DFT results

r2SCAN run on Laves phase Bi2K, Ge_Bi center, substituted fraction x = 1/16 (remark: doubtful: the k-mesh, or the interpolation on it, may be too coarse) finished: substitution energy = 0.9 eV
PET-MAD-S 1.6 (machine-learned potential) run on ZrHfCN in P4/mmm, Pb_Hf center, substituted fraction x = 1/8 finished: substitution energy = 6.3 eV